Computed values

Compound, Symmetry, Functional, Remark, Result
monoclinic HfZn₃Se₂Br₆, P2₁/c, DFT (PBEsol), -, V/N 27.3 Å³ per atom
monoclinic SnZn₃Si₂O₈, C2/m, SevenNet-l3i5 (machine-learned potential), without LO-TO splitting, ω_max(Γ) 882 cm⁻¹
LaLuCu2O6, R32, DFT (PBEsol), -, V/N 10.9 Å³ per atom
tetragonal Ni₈MoV, P4/m, r2SCAN+SOC, -, average DOS within approximately ±0.2 eV of the Fermi level 1.104 states/eV per atom